DFT results

[PBEsol] tetragonal LaOCl [P4/nmm], (1 0 0) surface, 6.1 Å thick: calculated energy band gap = 3.9 eV
[PBEsol] Co3 Cu3 Fe1 Nb1 [P-4m2], substitutional zinc impurity at the cobalt site (next to 4 Co, 4 Cu and 4 Nb), 16.7% Zn doping: DOS within ~0.4 eV of EF = 0.884 states/eV per atom, spin polarization around the Fermi energy = -29.69 %, total magnetic moment per cell = 7.881 Bohr magnetons, maximum spin magnetic moment on a single atom = 2.717 Bohr magnetons
[PBE] MgZnHgTe3 [Imm2], (100) surface, 6.7 Å film: E_vac − E_CBM = 3.4 eV
[rev-vdW-DF2] PbSiSe3 [R3m], Ga substituting for Pb, 14.3% Ga: lattice constant a = 3.668 Å, unit-cell edge length c = 32.79 Å, mean distance between the dopant and its 3 nearest neighbours = 2.332 Å, change in average atomic volume = 0.793 %